Simulation summary

When V2BrCl3 (space group C2/m) is calculated with r2SCAN+U+rVV10, the in-plane electron effective mass is 2.1 mₑ, the density of states effective mass for electrons is 9.2 mₑ, the effective conduction band density of states (300 K) is 7.1e+20 cm^-3, the E(next same-spin CB) − E(lowest CB) is 0.02 eV, the hole effective mass mp* is 6.1 mₑ and the intralayer hole effective mass is 4.1 mₑ.

When rhombohedral Mo2AlC (space group R3m) is calculated with r2SCAN, the shear elastic modulus is 125 GPa, the Young modulus is 311 GPa, the negative ratio of transverse to axial strain is 0.25, the crystallographic density Dx is 7.25 g/cm^3, the bulk modulus B is 204 GPa and the universal elastic anisotropy index is 0.14.

We ran r2SCAN on orthorhombic Cu5Zn3 (space group Cmmm) and found that its imaginary part of the interband dielectric function at 3 eV is 10 and its imaginary part of the interband dielectric function at 5 eV is 5.8.

When rhombohedral CaNi6Al12 (space group R-3m) is calculated with r2SCAN, the resistivity–mean free path product along the worst axis is 83.1 ×10⁻¹⁶ Ω m².

We ran r2SCAN on orthorhombic BaMgAg2Au (space group Imm2) and found that its atomic volume is 24.9 Å³/atom.

When tetragonal HfZrNi2Pd2In2 (space group P-4m2) is calculated with r2SCAN, the 5d-projected electron count per Hf site in the occupied bands is 3.0, the band center ε_5d − EF of occupied Hf states is -2.84 eV, the 4d-projected electron count per Zr site in the occupied bands is 3.0, the band center ε_4d − EF of occupied Zr states is -2.65 eV, the 3d-projected electron count per Ni site in the occupied bands is 8.9 and the band center ε_3d − EF of occupied Ni states is -1.80 eV.

We ran r2SCAN on rhombohedral Zr3TiNb3N8 (space group R-3m) and found that its atomic volume is 11.6 Å³/atom.

When orthorhombic BaMn2PN (space group Cmcm) is calculated with r2SCAN shifted to the HSE06 gap, the RI (long-wavelength limit) is 3.18, the ion-clamped dielectric constant is 10.1, the real refractive index (589 nm) is 3.58, the double refraction at long wavelengths is 0.457, the birefringence at a wavelength of 589 nm is 0.501 and the energy at which direct absorption first reaches 1 per micrometre is 1.19 eV.

We ran r2SCAN on rhombohedral CaAu4ZnGa2 (space group R-3m) and found that its resistivity–mean free path product along the worst axis is 26.8 ×10⁻¹⁶ Ω m².

We ran r2SCAN+rVV10 on monoclinic K3NpTi2Te6 (space group C2/m) and found that its effective DOS Nv (T = 300 K) is 9e+19 cm^-3, its separation of the two highest valence bands in the VBM spin channel is 0.03 eV and its ΔE to VB top of opposite spin is 0.58 eV.

When Ba4CaInAl5 (space group P-6m2) is calculated with r2SCAN, the shear elastic modulus is 18.7 GPa, the Young modulus is 46.5 GPa, the negative ratio of transverse to axial strain is 0.24, the crystallographic density Dx is 4.04 g/cm^3, the bulk modulus B is 30.0 GPa and the universal elastic anisotropy index is 0.46.

We ran r2SCAN+rVV10 on monoclinic Sr8RhPd2 (space group C2/m) and found that its crystallographic density Dx is 3.72 g/cm^3.